Calculated properties

formula & space group & system & theory & remark & result \\
\hline
Ca2Cu3ZnGa4 & P-4m2 & neutral Ca-on-Ga antisite (site 2 of 3), 30-atom cell & GGA-PBEsol & - & density of states within about 0.4 eV of the Fermi level 0.423 states/eV per atom \\
CdAl2Te4 & P-42m & Zn substituting for Al, 1 in 8 & vdW-DF3-opt1 & - & substitution energy 0.95 eV \\
tetragonal RhTi$_5$ & P4/mmm & W$_{Ti}$ defect (next to 1 Rh and 12 Ti), 1 in 20 & PET-OMat-S (machine-learned potential) & - & substitution energy 0.11 eV \\
RaI4 & P-1 & - & r²SCAN & doubtful: it includes the strain energy of another functional's geometry & formation energy -1.39 eV/atom \\
orthorhombic ZnSiO$_3$ (zinc metasilicate) & Pnc2 & (0 1 0) face, 14.4 Å film & r²SCAN & - & ionization potential 7.01 eV \\
CrAs2 & Cmc21 & - & PET-OMat-S (machine-learned potential) & - & lowest optical phonon at the zone centre (negative if imaginary) 120.3 cm⁻¹ \\
Fr2Se3 & Cc & neutral Fr vacancy (7-fold site), 30-atom cell, Se-rich & r²SCAN & - & formation energy 0.52 eV \\
Bi4Se2S & C2/m & - & rev-vdW-DF2 & - & density of states within about 0.4 eV of the Fermi level 0.172 states/eV per atom \\
trigonal ScBN$_2$(11$\bar{2}$0) surface & P3m1 & 6.1 Å film & LDA & - & electron affinity 1.84 eV \\
orthorhombic AlInSr$_3$Si$_2$(0 1 0) surface & Imm2 & 11.9 Å film & GGA-PBEsol & - & surface energy 0.87 J/m2 \\
tetragonal GaZr$_4$Si & I422 & - & r²SCAN & - & calculated band gap 0.00 eV \\
hexagonal Ga$_3$RuZr$_2$ & P6$_3$/mmc & Ru$_{Zr}^{×}$ defect, 36-atom cell, from the pure elements & HSE & doubtful: it includes the strain energy of another functional's geometry & formation energy 0.33 eV \\
monoclinic NiScLaS$_3$(0 1 0) surface & P2$_1$/m & 7.5 Å film & HSE & - & electron affinity 3.38 eV \\
Ba1 Ni1 O3 & P6$_{3}$mc & Mg$_\text{Ni}$ defect, sublattice concentration 1/6 & DSH & doubtful: the cells may be in different spin or electronic states, so their differences needn't come from the stated change & calculated widest gap near the Fermi level 1.010 eV; calculated gap between filled and empty levels 1.010 eV \\
β-arsenic telluride & - & Pd$_{Te}$ defect (3-fold site), 1 in 21 & MACE-MPA-0 (machine-learned potential) & doubtful: it includes the strain energy of another functional's geometry & substitution energy 0.32 eV \\
ordered ZrTe$_{0.25}$S$_{0.25}$Se$_{1.5}$ & Pm, monoclinic & - & rev-vdW-DF2 & - & volume 26.1 Å³/atom \\